Simulation summary

Task: estimate the transition-state theory on ωB97M-V//r²SCAN+rVV10 result for the reaction EtOH → OEt* + H* (by O-H scission; EtOH = ethanol) on amorphous Ta2O5 with 4.7 OH per nm² (1.27 nm² cell, gas at 10 Pa) (remark: r2SCAN+rVV10 missed its lab check on sticking probabilities; a lower path may exist; one patch of a glass that a learned potential made; the slab has a lower form; with estimated vibrations).
Answer: log10[k(250 °C)/s⁻¹] for the adsorbed precursor state reacting 5.1

Q: What does ωB97X-D3(BJ) give for gaseous Cu(OH) (name: hydroxocopper)?
A: The interatomic distance d(Cu-O) is 1.791 Å.

Q: What does HSE06 give for near-interfacial V_O in an amorphous Al<sub>2</sub>O<sub>3</sub>/InGa<sub>3</sub>Zn<sub>2</sub>O<sub>8</sub> bilayer, both layers amorphous (1.2 Å from interface 2 in a-Al<sub>2</sub>O<sub>3</sub>, coordinated by 3 Al) (remark: one site in one model; one charge is only metastable; a nearby site is lower; a lower state of another sort isn't counted; not converged with the cell's size; a lower structure may be missing; this method missed its lab check)?
A: The thermodynamic charge-state transition energy (+2/0) measured from the valence band top of amorphous InGa<sub>3</sub>Zn<sub>2</sub>O<sub>8</sub> is 4.20 eV, the trap depth below the conduction band of amorphous InGa<sub>3</sub>Zn<sub>2</sub>O<sub>8</sub>, +2/0 transition is -1.34 eV, the thermodynamic charge-state transition energy (+2/0) measured from the valence band top of amorphous Al<sub>2</sub>O<sub>3</sub> is 3.85 eV and the trap depth below the conduction band of amorphous Al<sub>2</sub>O<sub>3</sub>, +2/0 transition is 1.59 eV.

Task: estimate the r²SCAN + a Boltzmann size-effect model result for orthorhombic ScRuSi (Fuchs–Sondheimer p = 0, no grain-boundary scattering, averaged over orientations) (remark: not checked against measurements; its bulk resistivity comes from a calculation that missed its lab check).
Answer: line resistivity at 295 K (5 nm CD, aspect ratio 1) 113 uOhm cm, line resistivity at 295 K (10 nm CD, aspect ratio 1) 96.9 uOhm cm, line resistivity at 295 K (20 nm CD, aspect ratio 1) 89.1 uOhm cm and line resistivity at 295 K (50 nm CD, aspect ratio 1) 84.7 uOhm cm

Q: What does ωB97M-V//ωB97X-D3(BJ) give for the electron-induced cleavage of a free AgCl(C<sub>2</sub>H<sub>4</sub>) molecule into neutral AgCl, the C<sub>2</sub>H<sub>4</sub>⁺ fragment ion and 2 outgoing electrons (remark: not checked against measurements)?
A: The thermodynamic threshold energy at 0 K is 11.29 eV.

Task: estimate the B2GP-PLYP-D3(BJ)//ωB97X-D3(BJ) result for the gas-phase ion-pair formation e⁻ + InFI → InI⁺ + F⁻ + e⁻ (remark: not checked against measurements).
Answer: thermodynamic threshold energy at 0 K 8.18 eV

Task: estimate the LDA result for gallium-doped ZrO<sub>2</sub>, monoclinic P21/c polymorph, 12.5% cation-site substitution, 3.12% of O sites vacant as compensation (in-plane lattice fixed to the polar phase's (001) plane at +2% biaxial strain, most stable orientation of this phase, one Zr<sub>28</sub>Ga<sub>4</sub>O<sub>62</sub> special quasirandom structure) (remark: not checked against measurements).
Answer: pseudocubic short-axis length 5.041 Å, middle pseudocubic lattice parameter 5.103 Å and longest pseudocubic lattice constant 5.295 Å

Q: What does transition-state theory on r²SCAN+rVV10 give for the reaction [C4H10O3Si]H* + Ru(EtCp)2 → [C4H10O3Si]Ru(EtCp)* + EtCpH (Ru(EtCp)2 = bis(ethylcyclopentadienyl)ruthenium) at a full inhibitor layer of butyltrihydroxysilane (bound by Si(nBu)(OH)3 → SiC4H11O3* + ½ H2; 5.6 per nm²) on bare (100) face of TiN (1.78 nm² supercell, gas pressure 10 Pa) (remark: not checked against measurements; from a constrained structure, not a true saddle; its electronic state is in doubt; with estimated vibrations)?
A: The E<sub>a</sub>(from adsorbed state, 250 °C) in the Arrhenius rate law is 8.61 eV, the log10 of the attempt frequency for reaction from the adsorbed state in s⁻¹ at 250 °C is 13.5 and the log10[k(250 °C)/s⁻¹] for the adsorbed precursor state reacting is -69.5.

Task: estimate the HSE06 on r²SCAN geometries result for an O atom (bonded to 1 In and 2 Ga; 3.58 Å from the defect) at interstitial H (charge -1; as H on metal; nearest metals Ga at 1.7 Å, Zn at 1.9 Å, Ga at 2.4 Å, Ga at 2.6 Å and Ga at 3.2 Å) in amorphous InGaZnO<sub>4</sub> cooled from the melt at 3 K/ps (remark: such values missed their lab check; a learned potential made the glass; usually not the lowest form at this charge).
Answer: ¹⁷O quadrupolar coupling constant C_Q 6.12 MHz

Task: estimate the HISS result for Ag on Si's site in diamond cubic Si (space group Fd-3m) (net spin 2 μB at charge +1 and 1 μB at charge 0) (remark: the spin is unsure; such values missed their lab check).
Answer: lattice relaxation energy in charge state +1, starting from the relaxed structure of charge state 0 0.11 eV, S (q = +1, from the q = 0 geometry) 6.3, effective vibrational quantum ħΩ at charge +1 along the generalized coordinate Q between charge states +1 and 0 18 meV, lattice relaxation energy in charge state 0, starting from the relaxed structure of charge state +1 0.11 eV, S (q = 0, from the q = +1 geometry) 6.3 and effective vibrational quantum ħΩ at charge 0 along the generalized coordinate Q between charge states +1 and 0 17 meV

Task: estimate the B2GP-PLYP-D3(BJ)//ωB97X-D3(BJ) result for the gas-phase dissociative ionization e⁻ + Al(C5Me5)Me → AlMe⁺ + C5Me5 + 2 e⁻ (remark: not checked against measurements).
Answer: thermodynamic threshold energy at 0 K 9.60 eV

Task: estimate the r²SCAN+rVV10 result for the reaction PH2* → PH* + H* (decomposition of an adsorbed fragment; the group's H moves to a surface Si atom that is two bonds from its site) at two neighbouring atoms of a step's edge (Si-PH2 and bare Si) on H-covered 4H-SiC(000-1) with bilayer steps, apart from the reacting sites (2.62 nm² surface cell) (remark: this method missed its lab check on barriers).
Answer: activation energy E<sub>a</sub> 0.40 eV and backward reaction barrier 0.68 eV

Task: estimate the r²SCAN+rVV10 result for a neutral As atom on Si's site in H-terminated Si(001)-(2×1) under −1.5% in-plane strain (2.29 nm² surface cell) (remark: this method missed its lab check).
Answer: segregation energy from the ninth to the top atomic layer, negative if favourable 0.43 eV, segregation energy from the ninth to the second atomic layer, negative if favourable 0.05 eV, segregation energy from the ninth to the third atomic layer (between the dimer rows), negative if favourable 0.18 eV, segregation energy from layer 9 to layer 3 (beneath a dimer row), negative if favorable -0.01 eV, ΔE(9→4) between dimer rows, negative when favorable 0.09 eV and E<sub>seg</sub>(9→4), site below a dimer row, negative = favourable 0.00 eV

Q: What does harmonic transition-state theory on optB88-vdW//rev-vdW-DF2 give for decomposition of adsorbed CCCC to adsorbed CCC and adsorbed atomic carbon on the Ir(111) surface (remark: the same calculation in rev-vdW-DF2 missed its lab check on barriers)?
A: The log10 of the rate constant of the forward reaction in s⁻¹ at 200 °C is 1.3, the log10 of the rate constant of the forward reaction in s⁻¹ at 300 °C is 3.4, the log10 of the rate constant of the forward reaction in s⁻¹ at 400 °C is 4.9 and the log10 k<sub>b</sub> (s⁻¹ per site, unit coverages) at 300 °C is 0.2.

Task: estimate the HSE06 result for a C interstitial defect in β-Ga<sub>2</sub>O<sub>3</sub> (space group C2/m) (total spin moment of 1 μB in the +3 charge state and 0 μB in the +2 charge state, with a metastable structure in the +3 charge state) (remark: one charge is never the lowest (negative U); such values missed their lab check).
Answer: lattice relaxation energy in charge state +3, starting from the relaxed structure of charge state +2 1.62 eV and lattice relaxation energy in charge state +2, starting from the relaxed structure of charge state +3 2.34 eV

Q: What does optB88-vdW//rev-vdW-DF2 give for the BH(a) → B(a) + H(a) dissociation step on the Ni(111) facet (remark: not checked against measurements)?
A: The ΔE<sub>r</sub> (each adsorbed species calculated separately) is 0.42 eV.

Task: estimate the r²SCAN+rVV10//rev-vdW-DF2 result for (CH3)2NNH2 on β-Mo2N(001) with both Mo and N atoms in the terminating layer (remark: the same calculation in rev-vdW-DF2 missed its lab check).
Answer: adsorption energy (negative values indicate binding) -2.02 eV and formation energy taking CH<sub>4</sub>(g), NH<sub>3</sub>(g) and H<sub>2</sub>(g) as reference states 1.73 eV

Q: What does PBE0-D3(BJ)//ωB97X-D3(BJ) give for the gas-phase ion-pair formation e⁻ + ZnCl2(PH3) → ZnCl2⁻ + PH3⁺ + e⁻ (remark: not checked against measurements)?
A: The thermodynamic threshold energy at 0 K is 9.04 eV.

Q: What does scalar-relativistic r²SCAN give for an isolated pair of neutral Zn and Cs atoms (lowest electronic state found, relative to the separate atoms) (remark: not checked against measurements)?
A: The two-body interaction energy at 2.2 Å separation is 3.017 eV, the two-body interaction energy at 2.4 Å separation is 1.779 eV, the two-body interaction energy at 2.6 Å separation is 1.070 eV, the two-body interaction energy at 2.8 Å separation is 0.676 eV, the two-body interaction energy at 3 Å separation is 0.405 eV and the two-body interaction energy at 3.25 Å separation is 0.127 eV.

Task: estimate the transition-state theory on HSE06-D3(BJ)//r²SCAN+rVV10 result for the reaction [C4H12NSi]* + Ru(acac)2(CO)2 → [C4H12NSi]Ru(acac)2(CO)* + CO (Ru(acac)2(CO)2 = bis(acetylacetonato)dicarbonylruthenium) at a full inhibitor layer of bis(dimethylamino)dimethylsilane (bound by SiMe2(NMe2)2 + H* → SiC4H12N* + C2H7N; 2.1 per nm²), less one molecule per cell, on OH-terminated amorphous SiO<sub>2</sub> (4.1 OH nm⁻²) (1.45 nm² supercell, gas pressure 10 Pa) (remark: not checked against measurements; one patch of a glass that a learned potential made; the reference layer relaxed to a lower form; the slab has a lower form; with estimated vibrations).
Answer: log10[k(250 °C)/s⁻¹] for the adsorbed precursor state reacting -11.7

Task: estimate the PBEsol + Boltzmann transport with a constant mean free path result for HfOsSi (hafnium osmium silicide) (space group Ima2) (r²SCAN geometry, c < a < b setting) (remark: the same calculation in r2SCAN missed its lab check; so anisotropic that a polycrystal's value can lie far from the mean).
Answer: single-band carrier concentration at 295 K from the absolute value of the mean R<sub>H</sub> 1.08 ×10²² cm⁻³ and μ<sub>H</sub>/λ at 295 K (mean free path λ in nm) 1.78 cm² V⁻¹ s⁻¹

Task: estimate the HSE06 result for self-trapped holes (a peroxide at charge +2) in amorphous In-Ga oxide (In:Ga = 1:1) (on atoms within a few Å of an O site at the top of the valence band, originally bonded to Ga at 1.82 Å, Ga at 1.88 Å, In at 2.26 Å, Fermi level at the conduction band minimum, against the perfect film) (remark: a learned potential made the glass; not checked against measurements, and a related check on crystals missed; one site in one model).
Answer: formation energy at charge +2 3.75 eV

Task: estimate the B2GP-PLYP-D3(BJ)//ωB97X-D3(BJ) result for the gas-phase dissociative ionization e⁻ + Mo(EtCp)(CO)(NO) → Mo(EtCp)(NO) + CO⁺ + 2 e⁻ (remark: not checked against measurements; the double hybrid and the other functionals disagree; a ground state's spin is unsure; spin-contaminated).
Answer: thermodynamic threshold energy at 0 K 17.21 eV

Task: estimate the r²SCAN result for a Zn atom (bonded to 4 O; 3.39 Å from the defect) at an O vacancy (charge 0; the missing O was bonded to 2 Ga and 1 Zn; nearest metals Ga at 1.6 Å, Ga at 1.6 Å, Zn at 2.9 Å, Zn at 3.4 Å and Zn at 3.4 Å) in amorphous Ga-Zn oxide (Ga:Zn = 1:2) (remark: not checked against measurements; a learned potential made the glass; includes a lasting rearrangement of the glass; with the core hole its sign may differ).
Answer: initial-state ΔBE(Zn 1s) vs. the Zn mean in the defect-free film 0.09 eV and Zn 1s binding energy shift without final-state effects, relative to the same atom in the absence of the defect 0.04 eV

Task: estimate the ωB97M-V/SMD//B3LYP-D4 result for the reaction in water in which H<sub>2</sub>O<sub>2</sub>, acting with the H<sub>3</sub>O⁺ cation, oxidizes the Ga–As bond of Ga(OH)<sub>2</sub>(H<sub>2</sub>O)-AsH<sub>2</sub> (a molecular model of GaAs) (nonconcerted oxidation, 3 additional explicit H₂O, 1 M preformed etchant complex) (remark: this method missed its lab check; includes the metal's uptake of water; the metal may hold too few waters).
Answer: ΔG<sub>RC</sub> relative to isolated reactants (T = 25 °C) -35.2 kJ mol⁻¹, Gibbs energy of the first intermediate relative to the separated reactants (with the bond whole and no new group other than water on the metal after the oxidant has split, 25 °C) -271.7 kJ/mol, Gibbs energy of the second intermediate relative to the separated reactants (with the bond whole and no new group other than water on the metal after the oxidant has split, 25 °C) -312.9 kJ/mol, relative Gibbs energy of TS3 (Ga-As scission, 25 °C, separated reactants = 0) -290.3 kJ mol⁻¹ and Gibbs free energy of the product complex relative to the separated reactants at 25 °C -350.5 kJ mol⁻¹

Q: What does ωB97M-V//ωB97X-D3(BJ) give for the gas-phase dissociation WHCl4 → WHCl3 + Cl (remark: not checked against measurements)?
A: The dissociation energy at 0 K is 2.81 eV.

Q: What does HISS give for interstitial O in amorphous In-Ga-Zn oxide (In:Ga:Zn = 1:1:4) (at a site where it rests at charge 0 as a peroxide ion, with O bonded to Zn at 2.09 Å, Zn at 2.48 Å, In at 2.58 Å, and O bonded to Zn at 2.07 Å, In at 2.20 Å, In at 2.23 Å) (remark: a learned potential made the glass; not checked against measurements, and a related check on crystals missed; a single hole may be bound too weakly; one site in one model)?
A: The acceptor level (0/1-) below E<sub>c</sub> is 1.29 eV, the double acceptor level (1-/2-) below E<sub>c</sub> is 1.55 eV, the acceptor ionization energy (0/1-) is 1.98 eV and the double acceptor level (1-/2-) above E<sub>v</sub> is 1.73 eV.

Q: What does HSE06 give for Mo on the Zr site in tetragonal ZrO<sub>2</sub>?
A: The full width at half maximum of the emission band at 300 K for electron capture at charge +2 is 0.75 eV.

Q: What does r²SCAN+rVV10 give for CF<sub>2</sub> on an a-HfO<sub>2</sub> surface with an OH density of 6.7 nm⁻² (not dissociated, surface concentration 0.84E14 cm-2) (remark: not checked against measurements; partly dissociated, with a bond stretched by over 18%; one small patch, and a learned potential made the glass; at best metastable, as a reacted form is lower in r2SCAN+rVV10; a bond of the surface opens)?
A: The E<sub>ads</sub> (negative for stable adsorption) is -1.76 eV.

Q: What does HSE06 give for model 2 of the a-SiO<sub>2</sub>/a-InGaZnO<sub>4</sub> interface with a nearby O vacancy and added H (depth in a-SiO<sub>2</sub> = 5.7 Å, relative to interface 2) (remark: one site in one model)?
A: The total spin magnetisation in charge state 0 is 1 Bohr magnetons, the nearest-neighbour distance of the H atom (H–Si), q = 0 is 1.466 Å, the IAO charge of the H atom, charge state 0 is -0.16 e and the Hirshfeld spin on the main spin-bearing atom, Si, q = 0 is 0.59 Bohr magnetons.

Q: What does PBE0-D3(BJ)//ωB97X-D3(BJ) give for gaseous Rh(CNMe)⁻ (singlet, anion of: (methyl isocyanide)rhodium)?
A: The S–T gap E<sub>triplet</sub> − E<sub>singlet</sub> (without ZPVE) is 0.58 eV.

Task: estimate the ωB97M-V//ωB97X-D3(BJ) result for gaseous Re(OH)2⁺ (cation of: dihydroxorhenium) (remark: a ground state's spin is unsure).
Answer: spin degeneracy of the electronic ground state 3